L12 Ni3Ge (space group Pm-3m) | PBEsol (remark: doubtful: the average over energy may be far from the value at the Fermi level itself, and can even change the other way) | density of states within about 0.4 eV of the Fermi level 0.677 states/eV per atom
GaMgPt2 (space group #194), neutral Pt monovacancy (VPt), 32-atom cell | r2SCAN | density of states within about 0.4 eV of the Fermi level 0.354 states/eV per atom
MgZn7O8 (space group I-42m), neutral Li interstitial, 32-atom cell, from the pure elements | WC (remark: doubtful: it includes the strain energy of another functional's geometry) | formation energy -0.27 eV
AuCo3N (space group #221), Ga dopant on an Au site (GaAu), 1 in 8 | PBEsol+DMFT | largest lasting moment of a d shell in the paramagnet 0.904 μB | largest instantaneous moment of a d shell 1.613 μB
CNTi2W2 (space group #119), (1 0 0) facet, 4.2 Å film | HSE06 (remark: doubtful: it includes the strain energy of another functional's geometry) | surface energy 2.11 J/m²
ordered RuGe0.25Si0.75 (space group #123), (1 1 0) facet, 8.3 Å film | HSE06 | theoretical band gap 0.00 eV
AcHO2 (space group P21), Lu substituting for Ac, 1 in 8 | HSE06 | lattice constant a 4.420 Å | lattice constant b 4.076 Å | lattice constant c 6.580 Å | mean distance from the doped site to its 10 nearest neighbours 2.616 Å | change in volume per atom -2.982 %
Ruddlesden-Popper barium orthostannate (space group #139), C dopant on an O site (CO) (next to 1 Sn), 1 in 20 | r2SCAN+rVV10 | net spin moment of the cell 2 μB | largest spin moment on one atom 1.208 μB
TeAsCl (space group P63mc) | r2SCAN+D3(BJ) | volume 26.8 Å³ per atom
Rh2Sr3Zn (space group #167), neutral Zn monovacancy (VZn), 24-atom cell | r2SCAN | density of states within about 0.4 eV of the Fermi level 0.485 states/eV per atom
Ge2IrMo2Ni (space group #115) | HSEsol | theoretical band gap 0.00 eV
AlIn2PSb2 (space group #156), Cd dopant on an In site (CdIn) (site 3 of 4), 1 in 16 | PBEsol (remark: doubtful) | net spin moment of the cell 0.331 μB | largest spin moment on one atom 0.041 μB